Task: estimate the r2SCAN result for tetragonal Al8 La1 Mn4 [I4/mmm].
Answer: √⟨u²⟩ per Cartesian component for La at 0 K 0.033 Å, √⟨u²⟩ per Cartesian component for Mn at 0 K 0.041 Å and √⟨u²⟩ per Cartesian component for Al at 0 K 0.052 Å

Q: What does r²SCAN+rVV10 give for rhombohedral La1 Rb1 S2 [R-3m]?
A: The √⟨u²⟩ per Cartesian component for Rb at 0 K is 0.051 Å, the √⟨u²⟩ per Cartesian component for La at 0 K is 0.037 Å and the √⟨u²⟩ per Cartesian component for S at 0 K is 0.055 Å.

Q: What does r2SCAN give for rhombohedral Ba3 Ir1 O6 Sr1 [R-3c]?
A: The √⟨u²⟩ per Cartesian component for Ba at 0 K is 0.036 Å, the √⟨u²⟩ per Cartesian component for Sr at 0 K is 0.038 Å, the √⟨u²⟩ per Cartesian component for Ir at 0 K is 0.027 Å and the √⟨u²⟩ per Cartesian component for O at 0 K is 0.059 Å.

Task: estimate the r2SCAN result for cubic Be22 Re1 [Fd-3m].
Answer: √⟨u²⟩ per Cartesian component for Re at 0 K 0.025 Å and √⟨u²⟩ per Cartesian component for Be at 0 K 0.064 Å

Task: estimate the r2SCAN result for RbGdW2O8 [C2/c].
Answer: √⟨u²⟩ per Cartesian component for Rb at 0 K 0.046 Å, √⟨u²⟩ per Cartesian component for Gd at 0 K 0.031 Å, √⟨u²⟩ per Cartesian component for W at 0 K 0.027 Å and √⟨u²⟩ per Cartesian component for O at 0 K 0.057 Å

Task: estimate the r2SCAN result for rhombohedral Ge1 Mg4 Si1 [R-3m].
Answer: √⟨u²⟩ per Cartesian component for Mg at 0 K 0.059 Å, √⟨u²⟩ per Cartesian component for Ge at 0 K 0.042 Å and √⟨u²⟩ per Cartesian component for Si at 0 K 0.052 Å

Q: What does r²SCAN+U give for triclinic Ba1 La1 O6 Sr1 W1 [P-1]?
A: The √⟨u²⟩ per Cartesian component for Ba at 0 K is 0.038 Å, the √⟨u²⟩ per Cartesian component for Sr at 0 K is 0.047 Å, the √⟨u²⟩ per Cartesian component for La at 0 K is 0.033 Å, the √⟨u²⟩ per Cartesian component for W at 0 K is 0.027 Å and the √⟨u²⟩ per Cartesian component for O at 0 K is 0.064 Å.

Task: estimate the r2SCAN result for bcc Cr.
Answer: √⟨u²⟩ per Cartesian component for Cr at 0 K 0.038 Å